## AuKSe in Cmcm, #63, Hg on the Au site, site fraction 1/8
B3LYP results
remark: doubtful
theoretical width of the largest electronic gap close to E$_F$: 1.117 eV

## Zn$_7$S$_6$Te in P1, #1, P on the S site (site 5 of 6), site fraction 1/12
PBEsol results
remark: doubtful: it relaxed to a cell whose proportions differ from the given one's by over 8%
theoretical width of the largest electronic gap close to E$_F$: 1.247 eV
theoretical HOMO-LUMO energy gap ΔE$_{HL}$: 0.000 eV